Computed values

When near-interfacial V_O defect with one H atom added, a-Al2O3 on a-In3GaZn2O8 (1.3 Å into the a-Al2O3 from interface 1) is calculated with HISS (remark: one site in one model; shallow levels aren't counted; the passivant doesn't stay bonded at the defect; includes a wider rearrangement of the stack; its depth differs with its charge), the stable charge across the gap of amorphous In3GaZn2O8 is 3 e.